First-principles data

| Formula | Space group | Method | Remark | Energy of mixing from SnGe3 and SnSi3 in the R3m structure [meV/atom] |
|---|---|---|---|---|
| ordered Sn0.25Si0.375Ge0.375 | #6 | r²SCAN+rVV10 | doubtful: it includes the strain energy of another functional's geometry | 19.21 |